We ran LDA on C54 titanium disilicide (-1% biaxial strain parallel to (010)) and found that its density of states N(E) averaged over approximately EF ± 0.2 eV is 0.356 states/eV per atom, its strain energy per atom is 4.360 meV atom⁻¹ and its average of the two in-plane principal stresses (tension taken as positive) is -5.145 GPa.